## ZrPtAu7 (Imm2)
DFT-PBEsol results
θD from the mean sound velocity: 146.7 K

## Ti2ScN (R-3m), cell parameters taken from Ti2GaN
DFT-PBEsol results
θD from the mean sound velocity: 543.1 K

## TaHg3 (P-6m2)
DFT-PBEsol results
θD from the mean sound velocity: 173.1 K

## Sc6GeTe3Se2 (C2/m), cell parameters taken from Y6GeTe3Se2
DFT-PBEsol results
θD from the mean sound velocity: 274.2 K

## Sr2Cu2Cr2TeS5 (Pm)
DFT-r2SCAN results
θD from the mean sound velocity: 325.4 K

## La3Ni2Ge2 (Immm)
DFT-PBEsol results
θD from the mean sound velocity: 201.2 K

## HgZn3Se4 (P-4m2)
BLYP results
θD from the mean sound velocity: 206.8 K

## BaAl2Hf2O8 (P-3)
DFT-PBEsol results
θD from the mean sound velocity: 284.5 K

## SrCaRu2O6 (C2/m)
DFT-r2SCAN results
θD from the mean sound velocity: 568.5 K

## SrGeF6 (strontium hexafluorogermanate) (R-3m)
SOGGA results
θD from the mean sound velocity: 321.5 K

## AlTa2W8 (C2/m)
DFT-r2SCAN results
θD from the mean sound velocity: 333.8 K

## MoCo (Pnma)
DFT-r2SCAN results
θD from the mean sound velocity: 462.0 K

## Ag2MgCl2Br2 (Cmmm)
vdW-DF2 results
θD from the mean sound velocity: 158.4 K

## Ca3Al2P4 (C2/c)
DFT-r2SCAN results
θD from the mean sound velocity: 470.7 K

## Ti2InSi (P4/mmm), on the lattice of Ti2InGa
DFT-r2SCAN results
θD from the mean sound velocity: 352.8 K

## NbTa2W8 (C2/m)
DFT-r2SCAN results
θD from the mean sound velocity: 349.3 K